* gaseous Ga(NMe2)3, name: tris(dimethylamido)gallium: binary-encounter-Bethe (BEB) theory on Hartree-Fock orbitals with an ωB97M-V threshold (remark: not checked against measurements) total ionization cross section at an incident electron energy of 50 eV 24.6 Å², total ionization cross section at an incident electron energy of 70 eV 26.3 Å², total ionization cross section at an incident electron energy of 100 eV 25.8 Å², total ionization cross section at an incident electron energy of 200 eV 20.8 Å², total ionization cross section at an incident electron energy of 500 eV 12.4 Å², total ionization cross section at an incident electron energy of 1000 eV 7.65 Å²
* gaseous TiCp(OMe), name: (cyclopentadienyl)(methoxo)titanium: binary-encounter-Bethe (BEB) theory on Hartree-Fock orbitals with an ωB97M-V threshold (remark: not checked against measurements; Hartree-Fock's electronic state may differ from DFT's) total ionization cross section at an incident electron energy of 50 eV 17.8 Å², total ionization cross section at an incident electron energy of 70 eV 18.9 Å², total ionization cross section at an incident electron energy of 100 eV 18.6 Å², total ionization cross section at an incident electron energy of 200 eV 15.0 Å², total ionization cross section at an incident electron energy of 500 eV 8.92 Å², total ionization cross section at an incident electron energy of 1000 eV 5.44 Å²
* gaseous CuCp(NCMe), name: (acetonitrile)(cyclopentadienyl)copper: binary-encounter-Bethe (BEB) theory on Hartree-Fock orbitals with an ωB97M-V threshold (remark: not checked against measurements; Hartree-Fock's electronic state may differ from DFT's) total ionization cross section at an incident electron energy of 50 eV 18.8 Å², total ionization cross section at an incident electron energy of 70 eV 20.3 Å², total ionization cross section at an incident electron energy of 100 eV 20.2 Å², total ionization cross section at an incident electron energy of 200 eV 16.9 Å², total ionization cross section at an incident electron energy of 500 eV 10.5 Å², total ionization cross section at an incident electron energy of 1000 eV 6.57 Å²
* gaseous LaMe, name: methyllanthanum: binary-encounter-Bethe (BEB) theory on Hartree-Fock orbitals with an ωB97M-V threshold (remark: not checked against measurements; its ionization threshold is unsure; Hartree-Fock's electronic state may differ from DFT's) total ionization cross section at an incident electron energy of 50 eV 11.8 Å², total ionization cross section at an incident electron energy of 70 eV 11.3 Å², total ionization cross section at an incident electron energy of 100 eV 10.2 Å², total ionization cross section at an incident electron energy of 200 eV 7.38 Å², total ionization cross section at an incident electron energy of 500 eV 4.07 Å², total ionization cross section at an incident electron energy of 1000 eV 2.40 Å²